Cs$_{3}$RbBr$_{4}$ (No. 229) / r²SCAN+rVV10 / volume 37.6 Å³/atom
V$_{3}$CrSiB$_{4}$ (No. 59) / DFT (PBE) / density 5.51 g/cm³ / energy above competing phases 50 meV/atom / cohesive energy 6.21 eV/atom / states at Fermi level 0.32 per eV per atom
YFe$_{2}$O$_{4}$ (No. 12) / r²SCAN+U / density 4.97 g/cm³ / energy above competing phases 40 meV/atom
MgBe$_{2}$BP$_{3}$O$_{12}$ (No. 5) / hybrid DFT (HSE06) / net magnetic moment 0.00 μB/atom